{"formula": "monoclinic (P21/c) Hf0.5Zr0.5O2 with P on 12.5% of the cation sites and compensating vacancies on 3.12% of the cation sites", "case": "stress-free, one quasi-random Zr14Hf13P4O64 cell", "xc": "HSE06", "remark": "not checked against measurements", "calculated energy band gap (counting any defect levels) [eV]": 5.1}
{"formula": "polar orthorhombic (Pca21) HfO2 with Al on 6.25% of the cation sites and compensating vacancies on 1.56% of the O sites", "case": "clamped to the polar phase's (001) plane at 0% biaxial strain, in its own lowest orientation, one quasi-random Hf30Al2O63 cell", "xc": "r²SCAN+rVV10", "remark": "not checked against measurements", "calculated energy band gap (counting any defect levels) [eV]": 4.3}
{"formula": "(Mg, Ta)-codoped w-AlN with Mg on 25% and Ta on 12.5% of cation sites", "case": "(0001) film, -1% biaxial strain, one Al30Mg12Ta6N48 SQS", "xc": "PBEsol", "remark": "the same calculation in HSE06 missed its lab check", "calculated energy band gap (counting any defect levels) [eV]": 1.6}
{"formula": "antipolar o-Hf0.5Zr0.5O2 (Pbca) with 12.5% of cation sites occupied by In and 12.5% by Nb", "case": "fully relaxed Hf12Zr12In4Nb4O64 supercell, one special quasi-random structure", "xc": "r²SCAN+rVV10", "remark": "not checked against measurements", "calculated energy band gap (counting any defect levels) [eV]": 3.5}
{"formula": "Pca2₁ ZrO2 with Sc on 3.12% and Ta on 3.12% of the cation sites", "case": "fully relaxed Zr30ScTaO64 supercell, one special quasi-random structure", "xc": "HSE06", "remark": "not checked against measurements", "calculated energy band gap (counting any defect levels) [eV]": 5.3}
{"formula": "vacancy-compensated Sr-doped Pca2₁ Hf0.5Zr0.5O2, Sr on 3.12% of cation sites and vacancies on 1.56% of O sites", "case": "(111) film, +2% biaxial strain, one Zr16Hf15SrO63 SQS", "xc": "PBEsol", "remark": "not checked against measurements", "calculated energy band gap (counting any defect levels) [eV]": 3.6}
{"formula": "sphalerite-structure AlN:Sc (37.5 at.% of cations)", "case": "fully relaxed Al30Sc18N48 supercell, one special quasi-random structure", "xc": "r²SCAN+rVV10", "remark": "the same calculation in HSE06 missed its lab check", "calculated energy band gap (counting any defect levels) [eV]": 3.2}
{"formula": "Y,Ce-codoped polar orthorhombic (Pca2_1) HfO2 with Y on 12.5% and Ce on 6.25% of the cation sites and compensating vacancies on 3.12% of the O sites", "case": "zero pressure, single Hf26Y4Ce2O62 SQS realization, lowest switching path found with all atoms free to move independently, 32 f.u.", "xc": "HSE06 on r²SCAN+rVV10 geometries", "remark": "the polar phase is strongly distorted", "calculated energy band gap (at the transition state) [eV]": 3.6}
{"formula": "polar orthorhombic (Pca21) HfO2 with In on 6.25% of the cation sites and compensating vacancies on 1.56% of the O sites", "case": "(111) film at +2% biaxial strain, one quasi-random Hf30In2O63 cell", "xc": "HSE06 on r²SCAN+rVV10 geometries", "remark": "not checked against measurements", "calculated energy band gap (counting any defect levels) [eV]": 5.1}
{"formula": "monoclinic (P21/c) Hf0.5Zr0.5O2 with N on 1.56% of the anion sites and F on 1.56% of the anion sites", "case": "fully relaxed Hf16Zr16O62NF supercell, one special quasi-random structure", "xc": "HSE06", "remark": "not checked against measurements", "calculated energy band gap (counting any defect levels) [eV]": 5.2}
{"formula": "sphalerite-structure AlN:Ga (83.3 at.% of cations)", "case": "fully relaxed Ga40Al8N48 supercell, one special quasi-random structure", "xc": "HSE06 on r²SCAN+rVV10 geometries", "remark": "this method missed its lab check", "calculated energy band gap (counting any defect levels) [eV]": 3.4}
{"formula": "untwisted (0°) bilayer of PtSe2 atop HfSe2 with the stacking sequence AbC AbC", "case": "atomic planes listed from the bottom, A/B/C for anions, layers strained to share one in-plane unit cell", "xc": "HSE06 on r²SCAN+rVV10 geometries", "remark": "not checked against measurements", "calculated energy band gap [eV]": 1.1}
{"formula": "monoclinic (P21/c) HfO2 with Al on 3.12% of the cation sites and Nb on 3.12% of the cation sites", "case": "stress-free, one quasi-random Hf30AlNbO64 cell", "xc": "HSE06 on r²SCAN+rVV10 geometries", "remark": "not checked against measurements", "calculated energy band gap (counting any defect levels) [eV]": 4.5}
{"formula": "Zn-Zr codoped zincblende AlN with 12.5% and 12.5% of the cations replaced, respectively", "case": "fully relaxed Al36Zn6Zr6N48 supercell, one special quasi-random structure", "xc": "r²SCAN+rVV10", "remark": "the same calculation in HSE06 missed its lab check", "calculated energy band gap (counting any defect levels) [eV]": 2.3}
{"formula": "P21/c ZrO2 with 3.12% of the cations replaced by Be, charge-balanced by O vacancies at 1.56% site concentration", "case": "epitaxial constraint: polar phase (001), biaxial strain 0%, orientation of lowest energy for this phase, 1 SQS, Zr31BeO63", "xc": "PBEsol", "remark": "not checked against measurements", "calculated energy band gap (counting any defect levels) [eV]": 3.6}
{"formula": "IrF4", "sg": "Fdd2", "xc": "optB88-vdW//rev-vdW-DF2", "remark": "open d shells are described poorly without a U; on a k-mesh that can miss the band edges", "calculated energy band gap [eV]": 0.0}